Computed values

Crystal; Case; Functional; Remark; Activation energy for reaction out of the adsorbed state from the Arrhenius equation at 250 °C [eV]; Common logarithm of the forward reaction rate coefficient (per second, from the adsorbed state) at 250 °C; Decadic logarithm of the reverse reaction rate constant, k in s⁻¹, at 250 °C; log10 of the reaction probability at 250 °C
a-SiO2 slab with 4.1 surface OH per nm²; "reaction O-H* + Hf(NMe2)4 → O-Hf(NMe2)3* + HNMe2 (Hf(NMe2)4 = tetrakis(dimethylamido)hafnium) at a full inhibitor layer of pivalic acid (bound by tBuCOOH + OH* → C5H9O2* + H2O; 2.8 per nm²), 1.45 nm² slab cell, gas phase at 10 Pa"; transition-state theory on rev-vdW-DF2//r2SCAN+rVV10; "not checked against measurements; an unconfirmed saddle; one patch of a glass that a learned potential made; the slab has a lower form; with estimated vibrations"; 0.78; 0.2; 11.1; -13.1
a-HfO2 slab with 6.7 surface OH per nm²; reaction O-H* + HfCl4 → O-HfCl3* + HCl, 1.19 nm² slab cell, gas phase at 10 Pa; transition-state theory on ωB97M-V//r2SCAN+rVV10; "r2SCAN+rVV10 missed its lab check on sticking probabilities; one patch of a glass that a learned potential made"; 1.30; 0.0; 9.0; 0.0